CaHf12PbGe4C6 (P-6, hexagonal) / r2SCAN / mass per unit volume: 11.40 g/cm³ / formation energy with respect to competing phases: 165 meV per atom / E_coh per atom: 6.70 eV/atom / density of states at the Fermi level: 0.36 per eV per atom
Cs2Hg3C22 (P2/m, monoclinic) / r2SCAN / mass per unit volume: 4.91 g/cm³ / formation energy with respect to competing phases: 26 meV per atom / E_coh per atom: 6.35 eV/atom / density of states at the Fermi level: 0.19 per eV per atom
Y3Ni2RhSb3 (I-4m2) / r2SCAN / mass per unit volume: 7.19 g/cm³ / formation energy with respect to competing phases: 28 meV per atom / E_coh per atom: 4.86 eV/atom / density of states at the Fermi level: 0.49 per eV per atom
HfGeTe (P4/nmm, tetragonal) / r2SCAN+rVV10 / mass per unit volume: 9.91 g/cm³ / formation energy with respect to competing phases: 16 meV per atom / E_coh per atom: 5.19 eV/atom / density of states at the Fermi level: 0.12 per eV per atom [expt.: density = 9.88 g/cm³ (tetragonal, X-ray density)]
HfTi2O6 (P321) / r2SCAN+rVV10 / mass per unit volume: 6.30 g/cm³ / formation energy with respect to competing phases: 20 meV per atom / E_coh per atom: 7.26 eV/atom
MnAl2B (Pmmn, orthorhombic) / r2SCAN / mass per unit volume: 4.14 g/cm³ / formation energy with respect to competing phases: 44 meV per atom / E_coh per atom: 4.36 eV/atom / density of states at the Fermi level: 0.36 per eV per atom
ZrSb2 (Pnma) / r2SCAN / mass per unit volume: 7.62 g/cm³ / formation energy with respect to competing phases: 8 meV per atom / density of states at the Fermi level: 0.18 per eV per atom
SmTc2Si2 (I4/mmm, tetragonal) / r2SCAN / mass per unit volume: 7.65 g/cm³ / formation energy with respect to competing phases: 33 meV per atom / density of states at the Fermi level: 0.87 per eV per atom
Nd2HfBO2N3 (Pnma) / r2SCAN / mass per unit volume: 7.98 g/cm³ / formation energy with respect to competing phases: 238 meV per atom
ordered Zr0.8Ti0.2C (R-3m, rhombohedral) / r2SCAN / mass per unit volume: 6.28 g/cm³ / formation energy with respect to competing phases: 39 meV per atom / E_coh per atom: 7.51 eV/atom / density of states at the Fermi level: 0.13 per eV per atom
milotaite (PdSbSe) / r2SCAN / mass per unit volume: 7.82 g/cm³ / formation energy with respect to competing phases: -71 meV per atom / E_coh per atom: 3.50 eV/atom / density of states at the Fermi level: 0.42 per eV per atom [expt.: density = 8.09 g/cm³ (milotaite, calculated from X-ray cell)]
LaGe (Cmcm, orthorhombic) / r2SCAN / mass per unit volume: 6.50 g/cm³ / formation energy with respect to competing phases: 11 meV per atom / E_coh per atom: 4.84 eV/atom / density of states at the Fermi level: 0.55 per eV per atom
Sr3Zn2Ga2As2O5 (I4/mmm, tetragonal) / r2SCAN / mass per unit volume: 5.87 g/cm³ / E_coh per atom: 4.34 eV/atom / density of states at the Fermi level: 0.007 per eV per atom
Cd3(CO3)(SeO3)(OH)2 (Pnma, orthorhombic) / r2SCAN / mass per unit volume: 5.19 g/cm³ / formation energy with respect to competing phases: -3 meV per atom / E_coh per atom: 3.98 eV/atom
GdTeBr (Pnma, orthorhombic) / r2SCAN+rVV10 / mass per unit volume: 6.27 g/cm³ / formation energy with respect to competing phases: 37 meV per atom / E_coh per atom: 4.58 eV/atom
InZr4N4 (I4/mmm, tetragonal) / r2SCAN / mass per unit volume: 6.89 g/cm³ / formation energy with respect to competing phases: 175 meV per atom / E_coh per atom: 6.49 eV/atom / density of states at the Fermi level: 0.37 per eV per atom
α-PbO2-type SnO2 / r2SCAN+rVV10 / mass per unit volume: 7.08 g/cm³ / formation energy with respect to competing phases: 14 meV per atom / E_coh per atom: 4.99 eV/atom [expt.: SnO2 (P42/mnm): cohesive energy = 330 kcal/mol (atomization energy per formula unit); SnO2 (cassiterite, P42/mnm): density = 6.95 g/cm³ (single crystal)]
Y4Cd3F18 (I-43m) / r2SCAN / mass per unit volume: 5.63 g/cm³ / E_coh per atom: 5.13 eV/atom
KCu5S3 (C2/c, monoclinic) / r2SCAN / mass per unit volume: 4.70 g/cm³ / E_coh per atom: 3.67 eV/atom / density of states at the Fermi level: 0.064 per eV per atom
Ba3(BO3)2 (R-3c, rhombohedral) / r2SCAN / mass per unit volume: 4.97 g/cm³ / formation energy with respect to competing phases: 7 meV per atom / E_coh per atom: 6.25 eV/atom
Rh4HgZnTe2 (P4mm, tetragonal) / r2SCAN / mass per unit volume: 9.45 g/cm³ / formation energy with respect to competing phases: 81 meV per atom / E_coh per atom: 3.77 eV/atom / density of states at the Fermi level: 0.23 per eV per atom
BaSrIr (R-3m, rhombohedral) / vdW-DF-cx / mass per unit volume: 7.33 g/cm³ / formation energy with respect to competing phases: 80 meV per atom / density of states at the Fermi level: 0.83 per eV per atom
MoCoP (P-62m, hexagonal) / r2SCAN / mass per unit volume: 8.60 g/cm³ / formation energy with respect to competing phases: 7 meV per atom / E_coh per atom: 5.13 eV/atom / density of states at the Fermi level: 0.51 per eV per atom
CaCu2(BO3)2 (I-42m) / r2SCAN / mass per unit volume: 3.78 g/cm³ / formation energy with respect to competing phases: 61 meV per atom / E_coh per atom: 5.66 eV/atom
AgMg26Se26At (Cm) / HSEsol / mass per unit volume: 3.52 g/cm³ / formation energy with respect to competing phases: 53 meV per atom
ScTaN2 (P6_3/mmc, hexagonal) / r2SCAN / mass per unit volume: 9.84 g/cm³ / formation energy with respect to competing phases: -77 meV per atom / E_coh per atom: 7.23 eV/atom / density of states at the Fermi level: 0.01 per eV per atom
pyrite-type PtSb2 (Pa-3, cubic) / r2SCAN+rVV10 / mass per unit volume: 10.72 g/cm³ / formation energy with respect to competing phases: -199 meV per atom / E_coh per atom: 4.43 eV/atom [expt.: density = 10.97 g/cm³ (geversite, X-ray density)]
Nb2GaSi3 (C2, monoclinic) / r2SCAN / mass per unit volume: 6.27 g/cm³ / formation energy with respect to competing phases: 41 meV per atom / E_coh per atom: 5.41 eV/atom / density of states at the Fermi level: 0.24 per eV per atom
Ba12Cu10Zr11O39 (P-42m, tetragonal) / r2SCAN / mass per unit volume: 5.95 g/cm³ / formation energy with respect to competing phases: 35 meV per atom / E_coh per atom: 6.19 eV/atom / density of states at the Fermi level: 0.04 per eV per atom
MgAl2As2 (P6_3/mmc, hexagonal) / r2SCAN / mass per unit volume: 3.55 g/cm³ / density of states at the Fermi level: 0.028 per eV per atom
ScB3C3 (Pmm2, orthorhombic) / r2SCAN / mass per unit volume: 2.78 g/cm³ / E_coh per atom: 6.74 eV/atom / density of states at the Fermi level: 0.147 per eV per atom
Lu15AgBi16O48 (P1, triclinic) / r2SCAN / mass per unit volume: 9.24 g/cm³ / formation energy with respect to competing phases: 53 meV per atom / E_coh per atom: 5.41 eV/atom